At the LDA level, chalcopyrite ZnSnAs2 (+0.5% biaxial strain in the (001) plane) shows an energy relative to the unstrained structure of 0.352 meV/atom and an average of the two in-plane principal stresses (tension taken as positive) of 0.463 GPa. According to r2SCAN, BaSr2ZnSi2O8 [P-3m1] (-2.25% biaxial strain in the (11-20) plane) has a cell length a of 5.440 Å, a c lattice constant of 6.871 Å, a crystal density of 5.197 g/cm³, a mean nearest-neighbor separation of 1.828 Å, a shortest center-to-vertex distance in the O coordination polyhedron of 1.590 Å and a distance from O to its farthest first-shell neighbor of 1.639 Å.